Computed values

Formula, Symmetry, System, Functional, Remark, Result
beta-Si3N4, P6_3/m, "interstitial carbon, charge -1, spin 1/2, about Cs symmetry, nucleus: Si with 4 N at 1.73 to 1.74 Å, 4.8 Å from the atom with the most spin, mean of 2 alike", HSE06, the isotropic part lacks core polarization, smallest-magnitude principal value of the ²⁹Si hyperfine tensor -2.39 MHz; intermediate-magnitude principal value of the ²⁹Si hyperfine tensor -2.57 MHz; ²⁹Si principal hyperfine coupling constant of largest magnitude -3.25 MHz
reaction Mo((CH3)3CN)2(N(CH3)2)(NH3)* → Mo((CH3)3CN)2(N(CH3)2)* + NH3* on Mo/N-terminated β-Mo2N(001), -, -, r2SCAN+rVV10//rev-vdW-DF2, this method puts whole depositions too far uphill; the program warned about an electronic state, Δ_rE for separately adsorbed species -0.64 eV
amorphous InGaZnO4 generated with a cooling rate of 3 K/ps, -, "In atom (neighbours O at 2.13, 2.15, 2.17, 2.25 and 2.38 Å; H at 1.92 Å; nearest metal Ga at 3.14 Å; 1.92 Å from the defect) at an O vacancy holding two H (charge +2; as one H on metal and a hydroxyl; the missing O was bonded to 3 In and 1 Zn; nearest metals In at 2.1 Å, In at 2.1 Å, In at 2.6 Å, Zn at 2.7 Å and Ga at 3.2 Å)", r2SCAN, "not checked against measurements; a learned potential made the glass; without the cell's charged background, about 0.2 eV higher per unit of positive charge; with the core hole its sign may differ", initial-state In 1s core-level binding energy shift relative to the In average in the defect-free film 0.36 eV; change in the atom's initial-state In 1s binding energy on introducing the defect 0.62 eV
baddeleyite-type HfO2, -, "hafnium-site manganese, net spin 4 μB at charge -1 and 5 μB at charge -2", DD-r2SCAN, the host also self-traps holes; such values missed their lab check, classical (Franck-Condon) emission energy for radiative hole capture at charge -2 1.72 eV; vertical photoionization energy for hole emission from charge state -1 4.79 eV
an isolated pair of neutral S and Xe atoms, -, "lowest electronic state found, spin-unrestricted", scalar-relativistic r2SCAN, "spin-contaminated, so the true ground state's may differ", twice the total spin projection (2S_z) at 0.3 Å 2
zinc-blende SiGe, F-43m, "B on Ge's site next to interstitial H, an ordered alloy, charge 0, atom: B with 1 H at 1.35 Å and 3 Si at 2.07 Å, part of the defect", PBEsol ΔSCF on r2SCAN geometries, "such values missed their lab check, which had only other elements; one k-point can split like atoms by about 0.3 eV; less sure, as charge may have moved towards the hole", B 1s XPS chemical shift vs. B on the Ge site (q = -1) 0.72 eV
"uncovered Cu(111) compared with a SiOCH surrogate, methylated amorphous SiO2 carrying 2.8 Si-bound CH3 and 1.4 OH per nm²", -, "initial uptake of RuO4 after the inhibitor pyridine (100 Pa; a layer with a one-molecule gap in each cell wherever it stays), precursor at 10 Pa", transition-state theory on rev-vdW-DF2//r2SCAN+rVV10 (no better than guessing on published processes), "this method missed its lab check on sticking probabilities; first steps on ideal surfaces, not a film's selectivity; one patch of a glass that a learned potential made; the slab may have a lower form; this approach missed its lab check on selectivity; uptake on Cu(111) is rough; uptake on SiOCH may be too low", log10 of the Cu(111)/SiOCH uptake rate ratio at 150 °C 13.8; log10 of the Cu(111)/SiOCH uptake rate ratio at 250 °C 11.9; log10 of the Cu(111)/SiOCH uptake rate ratio at 350 °C 10.6
Si dangling bond (backed by three O) near the interface of SiO2 on Si(001) under 1.5% biaxial tension, -, 3.6 Å into the amorphous SiO2 from interface 2, HSE06, one site in one model; this method missed its lab check, effective correlation energy U_eff at charge state 0 1.76 eV
PtAl, P2_13, "freestanding [111]-oriented nanowire, 0.75 nm in diameter,, 26 atoms per repeat, as Al13Pt13, 300 K, current along the wire", RPBE on rescaled r2SCAN geometries, not checked against measurements; partly reconstructed from the ideal cut; very sensitive to the Fermi level, "conductance in the ballistic limit 2.21 G₀; ballistic conductance per unit cross-sectional area 0.373 ×10¹⁵ S/m²; Sharvin conductance per unit area relative to the bulk value 1.60; conductivity ratio σ/σ_bulk assuming equal, constant relaxation times 1.08"
amorphous Al2O3 with 7.2 OH per nm², -, "chlorotrimethylsilane adsorbed, 1.11 nm² cell", r2SCAN+rVV10, one patch of a glass that a learned potential made; the slab has a lower form, shortest distance from the molecule's Cl to the surface's H 2.29 Å; Bader net charge of the adsorbate 0.01 e
chlorine interstitial (Cl_i) in amorphous In-Zn oxide with In:Zn = 1:1, -, "at a site where it rests at charge -1 as a chloride ion, with Cl bonded to Zn at 2.51 Å, In at 2.58 Å, Zn at 2.70 Å, In at 2.80 Å, In at 2.89 Å, Fermi level at the conduction band minimum, against ½Cl2", HSE06 (relaxed in HSE06), a learned potential made the glass; not checked against measurements; one site in one model, ΔE_f (charge -1) -0.64 eV
the gas-phase dissociative electron attachment e⁻ + TiCl2(NMe2) → TiCl(NMe2) + Cl⁻, -, -, B2GP-PLYP-D3(BJ)//ωB97X-D3(BJ), not checked against measurements, thermochemical threshold at 0 K 1.45 eV
gas-phase abstraction Ir(EtCp)(chd) + OH → Ir(cyclo[CH2CHCHCHCHCH])(EtCp) + H2O, -, "chd: 1,3-cyclohexadiene", ωB97X-D3(BJ), -, "Hirshfeld charge q(Ir) in the first product 0.15 e; O-H distance (new bond, second product) 0.96 Å; O–H Mayer bond order in the second product (new bond) 1.00; net charge on O in the second product from Hirshfeld population analysis -0.33 e"
heavily doped GaAs (F-43m) with 3.7% substitution of As by S ([S] = 8.1×10²⁰ cm⁻³), -, "periodic array of neutral dopants, at the undoped r2SCAN lattice, no spin-orbit coupling", TASK on r2SCAN geometries, the same calculation in HSE06 missed its lab check; the sampled k-points may miss some valleys, optical effective mass of electrons m*_opt 0.239 m_e; bare plasma frequency ω_p 2.17 eV
NiCp adsorbed on Ni-terminated δ-Ni2Si(100) (axes b < a < c), -, -, rev-vdW-DF2, this method missed its lab check, formation energy referenced to solid Ni and gas-phase CH4 and H2 4.21 eV
the reaction Al(N(CH3)2)2F* → Al(N(CH3)2)F* + N(CH3)2* on Al-terminated RuAl(100), -, -, harmonic transition-state theory on optB88-vdW//rev-vdW-DF2, the same calculation in rev-vdW-DF2 missed its lab check on barriers, "decadic logarithm of the forward rate coefficient in s⁻¹ at 200 °C 0.4; decadic logarithm of the forward rate coefficient in s⁻¹ at 300 °C 2.8; decadic logarithm of the forward rate coefficient in s⁻¹ at 400 °C 4.4; log10(k_rev/s⁻¹) at 300 °C, per site at unit coverages 11.1; log10 of the probability of reaction per surface impingement from the gas at 300 °C 0.0"